First-principles data

We ran vdW-DF-cx on Bi₄Y₅Se (I4/m, No. 87) and found that its DOS within ~0.2 eV of E_F is 0.244 states/eV per atom.
When the (0001) surface of Ni3Cu2Al (P-3m1) (12.3 Å film) is calculated with r2SCAN+rVV10, the DOS within ~0.2 eV of E_F is 0.870 states/eV per atom.
When the Sn₄CuAu₂ (001) surface (C2/m, No. 12) (17.6 Å thick film) is calculated with DFT (PBEsol), the DOS within ~0.2 eV of E_F is 0.391 states/eV per atom.
We ran r2SCAN meta-GGA on Ga₂IrZr (Cmcm, No. 63) and found that its DOS within ~0.2 eV of E_F is 0.379 states/eV per atom.
We ran DFT (PBEsol) on V₅Ti (C2/m, No. 12) and found that its DOS within ~0.2 eV of E_F is 1.730 states/eV per atom.
We ran DFT (PBEsol) on the Y₂SiSe (001) surface (I4₁/amd, No. 141) (8.6 Å thick film) and found that its DOS within ~0.2 eV of E_F is 0.160 states/eV per atom.
When the (100) surface of MoNi4 (I4/m) (11.3 Å film) is calculated with HSE06 hybrid DFT, the DOS within ~0.2 eV of E_F is 0.494 states/eV per atom.
When the CuAsSe (100) surface (Pnma, No. 62) (17.4 Å thick film) is calculated with r2SCAN meta-GGA, the DOS within ~0.2 eV of E_F is 0.082 states/eV per atom.
When a (0001) film of Li (about 15 Å thick) is calculated with r2SCAN meta-GGA, the DOS within ~0.2 eV of E_F is 0.481 states/eV per atom.
We ran HISS on RuAl6Si2 (P-62m) and found that its DOS within ~0.2 eV of E_F is 0.221 states/eV per atom.
We ran r2SCAN meta-GGA on Sr4Mg5La (P4/mmm) and found that its DOS within ~0.2 eV of E_F is 0.930 states/eV per atom.
We ran HSE06 hybrid DFT on the (10-10) surface of Pd6Ge2Sb (P-62m) (6.2 Å film) and found that its DOS within ~0.2 eV of E_F is 0.240 states/eV per atom.
When CoTeBr (Pmmn, No. 59) is calculated with DFT-LDA (remark: doubtful), the DOS within ~0.2 eV of E_F is 0.600 states/eV per atom.
We ran r2SCAN meta-GGA on the GaZnMg (100) surface (C2/m, No. 12) (11.3 Å thick film) and found that its DOS within ~0.2 eV of E_F is 0.294 states/eV per atom.
We ran r2SCAN meta-GGA on the L21 InNi₂Zr (110) surface (4.4 Å thick film) and found that its DOS within ~0.2 eV of E_F is 1.056 states/eV per atom.
When the InCu₂Se₂S (010) surface (Cc, No. 9) (5.9 Å thick film) is calculated with DFT (PBEsol), the DOS within ~0.2 eV of E_F is 0.825 states/eV per atom.
We ran DFT (PBEsol) on the (010) surface of Y2IrSi (Amm2) (10.3 Å film) and found that its DOS within ~0.2 eV of E_F is 0.856 states/eV per atom.
When the Pd₂La₂SiAs (11-20) surface (P-6m2, No. 187) (10.7 Å thick film) is calculated with optPBE-vdW, the DOS within ~0.2 eV of E_F is 0.664 states/eV per atom.
When the InFe₂Ti (110) surface (P4/mmm, No. 123) (6.4 Å thick film) is calculated with DFT (PBEsol) (remark: doubtful), the DOS within ~0.2 eV of E_F is 1.329 states/eV per atom, the spin polarization near the Fermi level is -49.46 % and the largest atomic spin magnetic moment is 1.895 μB.
We ran WC on ZnLaCa (I4mm, No. 107) and found that its DOS within ~0.2 eV of E_F is 0.843 states/eV per atom and its mean magnitude of the group velocity on the Fermi surface is 2.841 10⁵ m/s.
When Cu₂Ag₃Au₂ (Cmmm, No. 65) is calculated with HSE03, the DOS within ~0.2 eV of E_F is 0.231 states/eV per atom.
When Co₂DyGe₂ (I4/mmm, No. 139) is calculated with HSE06 hybrid DFT, the DOS within ~0.2 eV of E_F is 0.236 states/eV per atom, the spin polarization near the Fermi level is -2.13 % and the largest atomic spin magnetic moment is 5.052 μB.
We ran HSE12s+SOC on a (100)-cut slab of Sn₂InPdBa (roughly 10 angstroms thick, using the ordered phase's crystallographic axes) and found that its DOS within ~0.2 eV of E_F is 0.454 states/eV per atom.
When the ZnCu₄Mg₅ (101) surface (P4/mmm, No. 123) (9.2 Å thick film) is calculated with optPBE-vdW, the DOS within ~0.2 eV of E_F is 0.362 states/eV per atom.